{"compound": "FeMoPt2 (1 1 0)", "space_group": "P4/mmm", "system": "5.7 Å thick", "method": "MACE-MPA-0 (machine-learned potential)", "surface energy [J/m2]": 2.3}
{"compound": "Al2CaPbSi (11-20)", "space_group": "P3m1", "system": "4.3 Å thick", "method": "revPBE", "remark": "doubtful: it includes the strain energy of another functional's geometry", "surface energy [J/m2]": 0.5}
{"compound": "CNNbTi (11-20)", "space_group": "R3m", "system": "7.7 Å thick", "method": "DFT (r2SCAN)", "surface energy [J/m2]": 3.1}
{"compound": "B2 RhY (1 1 0)", "space_group": "Pm-3m", "system": "9.6 Å thick", "method": "DFT (PBEsol)", "surface energy [J/m2]": 1.4}
{"compound": "hcp Cu", "space_group": "P63/mmc", "system": "(0001) surface, 8.2 Å film", "method": "DFT (PBEsol)", "surface energy [J/m2]": 1.6, "experiment": "Cu (Fm-3m): mean surface energy 1.72 J/m² (at melting point)"}
{"compound": "HfO4V (1 1 0)", "space_group": "I41md", "system": "7.1 Å thick", "method": "DFT (r2SCAN)", "remark": "doubtful: it includes the strain energy of another functional's geometry", "surface energy [J/m2]": 1.0}
{"compound": "C14 Mg2Sr (10-10)", "space_group": "P63/mmc", "system": "16.8 Å thick", "method": "DFT (PBE)", "surface energy [J/m2]": 0.5}
{"compound": "rutile SnO2", "space_group": "P42/mnm", "system": "(100) surface, 9.7 Å film", "method": "DFT (r2SCAN)", "remark": "doubtful: it includes the strain energy of another functional's geometry", "surface energy [J/m2]": 1.5}
{"compound": "MgS3Zn2 (11-20)", "space_group": "P3m1", "system": "3.9 Å thick", "method": "DFT (LDA)", "remark": "doubtful: it includes the strain energy of another functional's geometry", "surface energy [J/m2]": 0.6}
{"compound": "Al2CoRu (1 1 0)", "space_group": "Fm-3m", "system": "8.2 Å thick", "method": "DFT (PBEsol)", "surface energy [J/m2]": 2.6}
{"compound": "bcc Fe (1 1 1)", "space_group": "Im-3m", "system": "5.7 Å thick", "method": "DFT (PBE)", "surface energy [J/m2]": 2.8, "experiment": "Fe (δ, Im-3m): mean surface energy 1.91 J/m² (at melting point, in argon, zero creep)"}
{"compound": "GaN3Sc2 (0 1 0)", "space_group": "Immm", "system": "6.7 Å thick", "method": "DFT (r2SCAN)", "remark": "doubtful: it includes the strain energy of another functional's geometry", "surface energy [J/m2]": 1.1}
{"compound": "As2In3Sb (1 0 0)", "space_group": "I-4m2", "system": "6.6 Å thick", "method": "DFT (PBEsol)", "surface energy [J/m2]": 0.5}
{"compound": "Hg2Mg (1 0 0)", "space_group": "I4/mmm", "system": "9.8 Å thick", "method": "DFT (PBE)", "surface energy [J/m2]": 0.5}
{"compound": "TiAl2", "space_group": "Cmmm", "system": "(010) surface, 12.2 Å film", "method": "DFT (r2SCAN)", "surface energy [J/m2]": 1.7}
{"compound": "LuO4Ta (0 0 1)", "space_group": "P2/c", "system": "10.5 Å thick", "method": "MACE-MPA-0 (machine-learned potential)", "surface energy [J/m2]": 1.3}
{"compound": "Sc2AlN3", "space_group": "P-3m1", "system": "(10-10) surface, 5.4 Å film", "method": "DFT (PBEsol)", "remark": "doubtful: it includes the strain energy of another functional's geometry", "surface energy [J/m2]": 2.6}
{"compound": "CuO2Sn (1 0 0)", "space_group": "P4/nmm", "system": "5.7 Å thick", "method": "DFT (PBEsol)", "surface energy [J/m2]": 0.5}
{"compound": "O3Pb2 (0 1 0)", "space_group": "Cmcm", "system": "22.2 Å thick", "method": "vdW-DF2", "remark": "doubtful: it includes the strain energy of another functional's geometry", "surface energy [J/m2]": 0.7}
{"compound": "orthorhombic F2Pb (0 0 1)", "system": "3.9 Å thick", "method": "RPBE", "remark": "doubtful: it includes the strain energy of another functional's geometry", "surface energy [J/m2]": 0.1}
{"compound": "S4SnTi (1 1 0)", "space_group": "Imma", "system": "12.5 Å thick", "method": "PET-OMAD-S (machine-learned potential)", "surface energy [J/m2]": 0.4}
{"compound": "chalcopyrite ZnGeP2", "space_group": "I-42d", "system": "(110) surface, 7.8 Å film", "method": "DFT (PBEsol)", "remark": "doubtful: it includes the strain energy of another functional's geometry", "surface energy [J/m2]": 0.9}
{"compound": "L12 Mg3Sn (1 1 1)", "system": "12.8 Å thick", "method": "revPBE+D3(BJ)", "remark": "doubtful: it includes the strain energy of another functional's geometry", "surface energy [J/m2]": 0.9}
{"compound": "hexagonal close-packed Os (10-10)", "system": "9.4 Å thick", "method": "rev-vdW-DF2", "remark": "doubtful: it includes the strain energy of another functional's geometry", "surface energy [J/m2]": 4.0}